First-principles data

crystal; system; method; ¹⁷O Fermi contact term [MHz]; ¹⁷O dipolar hyperfine coupling T (A∥ = a_iso + 2T) [MHz]; ¹⁷O nuclear quadrupole coupling e²Qq/h [MHz]; nuclear quadrupole coupling asymmetry η; spin-up minus spin-down electron count in the atom's Voronoi cell [electrons]; s-orbital spin population in the atom's PAW sphere [electrons]
corundum (Al2O3); La(Al)–La(Al) pair, charge -1, spin 1/2, about C1 symmetry, nucleus: O with 3 Al at 1.81 to 2.01 Å and 1 La at 2.45 Å, 2.45 Å from the atom with the most spin; HSE06 hybrid DFT; -57.1; -3.40; 3.73; 0.54; 0.066; 0.006